First-principles data

Formula, Space group, System, Method, Remark, Result
rhombohedral Fe3Mo3Ge2, #155, -, LDA, -, DOS within ~0.4 eV of EF 1.095 states/eV per atom; spin polarisation in the vicinity of the Fermi level 0.51 %; maximum local spin moment 1.045 μ_B
monoclinic Ca2HfZrP4, #10, -, HSE06, -, DOS within ~0.4 eV of EF 0.084 states/eV per atom
orthorhombic CaCoAuGe2, #22, -, HSE06, -, DOS within ~0.4 eV of EF 0.282 states/eV per atom; spin polarisation in the vicinity of the Fermi level -3.25 %; maximum local spin moment 1.999 μ_B
rhombohedral Sn2Ge3, #160, -, r²SCAN+SOC, -, DOS within ~0.4 eV of EF 0.054 states/eV per atom
Ti2Au2InGa3, Fmmm, -, PBEsol, -, DOS within ~0.4 eV of EF 0.493 states/eV per atom; G_VRH 51.25 GPa; polycrystalline Young's modulus (Hill) 135.5 GPa; highest phonon frequency at q = 0 for the cell used in the calculation 263.9 cm^-1; enthalpy of mixing ΔH_mix from the P4/mmm end members TiAuIn2 and TiAuGa2 29.40 meV per atom; polycrystalline Poisson's ratio ν (Hill average) 0.322
hexagonal IrPb, #194, -, r²SCAN, -, DOS within ~0.4 eV of EF 0.539 states/eV per atom
monoclinic SrCa3Ag6In2, #6, -, LDA, -, DOS within ~0.4 eV of EF 0.535 states/eV per atom
monoclinic Ca3YSc2Pt6, #5, -, r²SCAN, -, DOS within ~0.4 eV of EF 0.467 states/eV per atom; highest phonon frequency at q = 0 for the cell used in the calculation 231.3 cm^-1; enthalpy of mixing ΔH_mix from the Amm2 end members CaYPt2 and CaScPt2 2.811 meV per atom
orthorhombic Ti6HfV2In3, #65, -, PBEsol, -, DOS within ~0.4 eV of EF 1.229 states/eV per atom
monoclinic Ti2NbV2Fe, #12, -, PBEsol, -, DOS within ~0.4 eV of EF 0.990 states/eV per atom; G_VRH 61.15 GPa; polycrystalline Young's modulus (Hill) 164.5 GPa; highest phonon frequency at q = 0 for the cell used in the calculation 387.2 cm^-1; enthalpy of mixing ΔH_mix from the R-3m end members Ti2V3Fe and Ti2Nb3Fe 23.92 meV per atom; polycrystalline Poisson's ratio ν (Hill average) 0.345
312 MAX phase Ti3C2Ge, -, under biaxial strain of -1.6% in the (0001) plane, AM05, -, DOS within ~0.4 eV of EF 0.317 states/eV per atom
orthorhombic V3Cr4W5, #44, -, BEEF-vdW, -, DOS within ~0.4 eV of EF 0.611 states/eV per atom; enthalpy of mixing ΔH_mix from the Fm-3m end members VW3 and VCr3 47.18 meV per atom
orthorhombic Zr3Ge3Ta2C2, #69, -, AM05, -, DOS within ~0.4 eV of EF 0.731 states/eV per atom
La2Ni3PdAs4, C222, -, HISS+SOC, -, DOS within ~0.4 eV of EF 0.255 states/eV per atom
InGaV2As4, Amm2, -, r²SCAN+rVV10, -, DOS within ~0.4 eV of EF 0.224 states/eV per atom; spin polarisation in the vicinity of the Fermi level 98.64 %; maximum local spin moment 1.989 μ_B
orthorhombic Rh3Pd3Zn3InGa2, #35, at p = 8 GPa, r²SCAN, -, DOS within ~0.4 eV of EF 0.313 states/eV per atom
ScZrFeCo, P4mm, -, r²SCAN, -, DOS within ~0.4 eV of EF 0.431 states/eV per atom; highest phonon frequency at q = 0 for the cell used in the calculation 309.9 cm^-1
monoclinic LaHgHfP3, #11, using the LaHgHfAs3 cell parameters, r²SCAN-L, -, DOS within ~0.4 eV of EF 0.169 states/eV per atom
rhombohedral In3Ga2B2Bi7, #160, -, N12, -, DOS within ~0.4 eV of EF 0.222 states/eV per atom
monoclinic TiSnPt2Se8, #10, -, LDA, -, DOS within ~0.4 eV of EF 0.296 states/eV per atom
Mo4SiGe, I422, -, PBEsol, -, DOS within ~0.4 eV of EF 0.784 states/eV per atom; highest phonon frequency at q = 0 for the cell used in the calculation 437.1 cm^-1; enthalpy of mixing ΔH_mix from the I4/mcm end members Mo2Si and Mo2Ge 12.02 meV per atom
orthorhombic CrMo2Pt6Zn3, #65, -, r²SCAN, not the ground state, DOS within ~0.4 eV of EF 0.484 states/eV per atom; spin polarisation in the vicinity of the Fermi level 31.51 %; maximum local spin moment 3.259 μ_B
tetragonal InGa2, #141, -, HSE06, -, DOS within ~0.4 eV of EF 0.393 states/eV per atom
triclinic YZr4O9, #1, at p = 7.5 GPa, PBEsol, -, DOS within ~0.4 eV of EF 0.274 states/eV per atom
rhombohedral In6GaN2As5, #160, -, PBEsol, -, DOS within ~0.4 eV of EF 0.138 states/eV per atom
trigonal GeSn2, #156, +4.5% strain applied along the [0001] axis, LDA, -, DOS within ~0.4 eV of EF 0.166 states/eV per atom
tetragonal VW2TiSi8, #123, -, PBEsol, -, DOS within ~0.4 eV of EF 0.311 states/eV per atom; G_VRH 159.3 GPa; polycrystalline Young's modulus (Hill) 376.4 GPa; elastic modulus C11 315.0 GPa; elastic modulus C12 160.5 GPa; elastic modulus C13 97.00 GPa
trigonal Sn4Ge7C, #156, -, SOGGA, -, DOS within ~0.4 eV of EF 0.236 states/eV per atom
tetragonal Nb3Mo2Co, #123, -, r²SCAN+rVV10, -, DOS within ~0.4 eV of EF 0.847 states/eV per atom
LaScAu2Ga2, C2/m, -, BLYP, -, DOS within ~0.4 eV of EF 0.605 states/eV per atom
orthorhombic Ir6Zn3Al2Ga, #71, under +2.4% shear between [001] and [010], optB88-vdW, -, DOS within ~0.4 eV of EF 0.294 states/eV per atom
hexagonal Hf3N, #182, -, r²SCAN, -, DOS within ~0.4 eV of EF 0.445 states/eV per atom